DFT results

## reaction CH2C(O)O* + O* → CHC(O)O* + OH* on the Mo(110) surface
RPBE//rev-vdW-DF2 results
remark: not checked against measurements
surface reaction energy ΔE, each adsorbate in its own cell: 0.98 eV

## dissociation of adsorbed NH2NH into adsorbed NHNH and H on O-precovered Ru(0001) (11.8 O atoms per nm²), 1.02 nm² cell
rev-vdW-DF2 results
remark: not checked against measurements
surface reaction energy ΔE, each adsorbate in its own cell: 0.99 eV